Simulation summary

Calculations on LuGaO3 [P63/mmc] with DFT (r2SCAN) yield a volume of 12.0 Å³/atom. Calculations on AlCo2Ni [P21/m] with DFT-PBEsol yield an average distance from the Al site to its 12 nearest neighbors of 2.551 Å. With DFT (r2SCAN), we obtain for trigonal ScGe$_2$SbS$_5$ [P3m1, no. 156] a theoretical minimum vertical band gap of 0.969 eV. Calculations on trigonal potassium palladium carbide K$_2$PdC$_2$ [P$\bar{3}$m1, no. 164] with DFT-PBE yield a lowest optical phonon frequency at Γ (imaginary shown as negative) of 52.09 1/cm. With PBE+U, we obtain for trigonal lithium manganese oxide Li$_{14}$Mn$_2$O$_9$ [P$\bar{3}$, no. 147] a volume of 9.7 Å³/atom. Calculations on tetragonal HfSi$_5$N$_8$ [I$\bar{4}$, no. 82] with hybrid DFT (HSE06) yield a theoretical E$_{gap}$ of 4.71 eV. Calculations on tetragonal sodium copper magnesium telluride NaCuMgTe$_2$ [P$\bar{4}$m2, no. 115] with DFT-PBEsol (remark: doubtful) yield an ε$_s$ of 14.4. With DFT-PBE, we obtain for tetragonal CdZn$_3$S$_2$Te$_2$ [P$\bar{4}$m2, no. 115] (under biaxial strain of +1.6% in the (001) plane) a volume of 26.3 Å³/atom.